{"formula": "SmCrGe₃", "sg": "P6₃/mmc", "xc": "r2SCAN", "distance between the nearest chromium and germanium atoms [angstrom]": 2.53, "minimum Ge–Ge interatomic distance [angstrom]": 2.53, "distance between the nearest samarium and germanium atoms [angstrom]": 3.07}